## EuO$_6$RhSr$_3$ (space group R-3c)
DFT-r2SCAN results
Sr RMS displacement per axis at 298 K: 0.076 Å
Eu RMS displacement per axis at 298 K: 0.066 Å
Rh RMS displacement per axis at 298 K: 0.056 Å
O RMS displacement per axis at 298 K: 0.083 Å

## AuInSe$_2$ (space group P4$_2$/m)
r2SCAN+rVV10 results
Au RMS displacement per axis at 298 K: 0.178 Å
In RMS displacement per axis at 298 K: 0.193 Å
Se RMS displacement per axis at 298 K: 0.181 Å

## O$_7$V$_3$Zn (space group P-1)
r2SCAN+U results
Zn RMS displacement per axis at 298 K: 0.097 Å
V RMS displacement per axis at 298 K: 0.093 Å
O RMS displacement per axis at 298 K: 0.086 Å

## O$_9$P$_2$SiV (space group P4/ncc)
r2SCAN+U results
V RMS displacement per axis at 298 K: 0.072 Å
Si RMS displacement per axis at 298 K: 0.076 Å
P RMS displacement per axis at 298 K: 0.073 Å
O RMS displacement per axis at 298 K: 0.102 Å

## full-Heusler Co$_2$GeMn
DFT-r2SCAN results
Co RMS displacement per axis at 298 K: 0.061 Å
Mn RMS displacement per axis at 298 K: 0.059 Å
Ge RMS displacement per axis at 298 K: 0.061 Å

## Cs$_2$F$_6$KRh (space group Fm-3m)
DFT-r2SCAN results
Cs RMS displacement per axis at 298 K: 0.136 Å
K RMS displacement per axis at 298 K: 0.108 Å
Rh RMS displacement per axis at 298 K: 0.090 Å
F RMS displacement per axis at 298 K: 0.147 Å

## CaCuSi4O10 (space group P4/ncc)
DFT-r2SCAN results
Ca RMS displacement per axis at 298 K: 0.089 Å
Cu RMS displacement per axis at 298 K: 0.078 Å
Si RMS displacement per axis at 298 K: 0.075 Å
O RMS displacement per axis at 298 K: 0.114 Å

## FePtSb$_2$Zr$_2$ (space group I-42d)
DFT-r2SCAN results
Zr RMS displacement per axis at 298 K: 0.064 Å
Fe RMS displacement per axis at 298 K: 0.065 Å
Pt RMS displacement per axis at 298 K: 0.064 Å
Sb RMS displacement per axis at 298 K: 0.064 Å

## Ir$_3$ScSi$_7$ (space group R-3c)
DFT-r2SCAN results
Sc RMS displacement per axis at 298 K: 0.087 Å
Ir RMS displacement per axis at 298 K: 0.049 Å
Si RMS displacement per axis at 298 K: 0.067 Å

## CuHfKSSe$_2$ (space group Cmcm)
DFT-r2SCAN results
K RMS displacement per axis at 298 K: 0.138 Å
Cu RMS displacement per axis at 298 K: 0.119 Å
Hf RMS displacement per axis at 298 K: 0.096 Å
Se RMS displacement per axis at 298 K: 0.092 Å
S RMS displacement per axis at 298 K: 0.093 Å

## Be$_5$Sc (space group P6/mmm)
DFT-r2SCAN results
Sc RMS displacement per axis at 298 K: 0.067 Å
Be RMS displacement per axis at 298 K: 0.077 Å

## Cr$_4$FeMgO$_8$ (space group Cm)
r2SCAN+U results
Mg RMS displacement per axis at 298 K: 0.069 Å
Fe RMS displacement per axis at 298 K: 0.079 Å
Cr RMS displacement per axis at 298 K: 0.058 Å
O RMS displacement per axis at 298 K: 0.068 Å